[PET-OMat-S (machine-learned potential)] In2NSb (R3m): cell volume per atom = 24.7 Å³/atom
[PET-OMAD-S (machine-learned potential)] Sn5TiN8 (F-43m): K_0 = 185 GPa